DFT results

Compound, Symmetry, Method, Result
ordered Mo2In0.5Ga0.5C, #187, r2SCAN meta-GGA, mean Mo Bader volume 14.2 Å3; mean In Bader volume 19.9 Å3; mean Ga Bader volume 16.3 Å3; mean C Bader volume 9.3 Å3
Rb3FeSe4, #5, r2SCAN+rVV10, mean Rb Bader volume 29.5 Å3; mean Fe Bader volume 13.4 Å3; mean Se Bader volume 40.0 Å3
CaCo2Ga2, I4/mmm, r2SCAN meta-GGA, mean Ca Bader volume 13.6 Å3; mean Co Bader volume 16.1 Å3; mean Ga Bader volume 19.0 Å3
BaRhAl2, #63, r2SCAN meta-GGA, mean Ba Bader volume 29.1 Å3; mean Rh Bader volume 35.7 Å3; mean Al Bader volume 15.4 Å3